{"compound": "Ca6Mg3SiSb2N2", "space_group": "P-3m1, #164", "method": "HSE", "calculated min. direct gap [eV]": 1.06}
{"compound": "tetragonal BaO2", "space_group": "I4/mmm", "method": "HSE", "calculated min. direct gap [eV]": 3.82}
{"compound": "Zn2SeS", "space_group": "I-42d", "method": "HSE", "calculated min. direct gap [eV]": 2.90}
{"compound": "C42H22O2N6S8", "space_group": "P-1, #2", "method": "HSE06+D3", "calculated min. direct gap [eV]": 1.39, "crystal density [g/cm^3]": 1.70, "formation energy with respect to competing phases [meV/atom]": 286}